Calculated properties

Compound; Space group; Method; Bulk modulus B [GPa]; measured
Bi3SbTe6; R-3m; r2SCAN+rVV10; 30; -
CaCrO3; P4/mbm, #127; r2SCAN+U; 195; CaCrO3 (perovskite, Pnma): bulk modulus 189 GPa (298 K, high-pressure x-ray diffraction)
fcc Au; -; DFT-r2SCAN; 154; bulk modulus 165 GPa (typical value)
La2MnRuP2O2; P-4m2, #115; DFT-r2SCAN; 101; -
Fe9Ga7; Cmmm, #65; DFT-r2SCAN; 140; -
Be2(BO3)(NO3); P1; r2SCAN+rVV10; 58; -
Mg9Nb7O24; R3; DFT-r2SCAN; 173; -
MnBr2; R-3, #148; r2SCAN+U+rVV10; 21; MnBr2 (P-3m1): bulk modulus 18.7 GPa
LaCO; C2/m, #12; r2SCAN+rVV10; 97; -
In7GaP8; F-43m, #216; r2SCAN+rVV10; 72; -
Ca2SbN3; C2/m, #12; DFT-r2SCAN; 138; -
MgBe3SiP4; P6_3mc, #186; DFT-r2SCAN; 96; -
HfSb; P2_13, #198; DFT-PBEsol; 121; -
Li26AgBi9; P6_3/mcm, #193; r2SCAN+rVV10; 28; -
FeCmO3; R3c, #161; r2SCAN+U; 156; -
MgZn4VO6; C2/m, #12; r2SCAN+U; 186; -
Zr3AlB8; P6/mmm, #191; DFT-r2SCAN; 231; -
Ti4Mo13Re3S32; R3m, #160; DFT-r2SCAN; 96; -
SrCuAs; P6_3/mmc, #194; r2SCAN+U; 63; -
Sc3BeC2H2F; P6_3mc, #186; DFT-r2SCAN; 119; -
Be2AlPN4; I-4, #82; DFT-r2SCAN; 226; -
FeNi3As8; P2/m, #10; DFT-r2SCAN; 122; -
CsFe12Si16O48; C2, #5; r2SCAN+U+rVV10; 57; -
Ta4Mo2C5; R-3m, #166; DFT-r2SCAN; 311; -